Simulation summary

According to HISS, the BaAg3Sb2 (100) surface (C2/m) (7.9 Å film) (remark: doubtful: it includes the strain energy of another functional's geometry) has a surface energy γ of 0.68 J/m2.